Calculated properties

carbon-doped oxide (SiCOH) with one CH3 per Si (amorphous Si₂₂C₂₂O₃₃H₆₆ model), reaction Si-CH3 + H2S → Si-SH + CH4 of one molecule with one Si-CH3 bond, typical single bond (1.84 Å), attacked Si coordinated by O (1.62, 1.63, 1.63 Å) and C (1.84 Å), leaving C with 3 H and 1 Si neighbours at 111°, 111° and 111° to the bond | r²SCAN+rVV10 (remark: barely checked against measurements; the glass is a bond-switching model; probably about 0.2 eV too low, to judge by coupled cluster on molecules) | transition-state energy (relative to the free gas and the empty glass): 2.31 eV | activation barrier (from the molecule's lowest state beside the bond): 2.57 eV